First-principles data

## Na$_{2}$MgHgF$_{6}$ (R3, No. 146), +1% [1$\bar{1}$00] uniaxial strain
PBEsol results
ε$_{s}$: 7.0

## cadmium silicon diphosphide chalcopyrite, uniaxial ε_[110] = +3.6%, ε$_{⊥}$ = 0
r²SCAN results
ε$_{s}$: 12.7

## Li$_{3}$SbS$_{4}$ (lithium tetrathioantimonate) (P$\bar{4}$3m, No. 215), under biaxial strain of -0.5% in the (001) plane
PBEsol results
remark: doubtful
ε$_{s}$: 7.1

## Li$_{2}$Sc$_{2}$Se$_{3}$Te (C2, No. 5)
r²SCAN results
ε$_{s}$: 7.8